Computed values

[MACE-MPA-0 (machine-learned potential)] BC8 germanium, (110) surface, H-terminated 9.8 Å slab: E_surf with the bulk solid and H2 molecules as reference states = 0.233 J m-2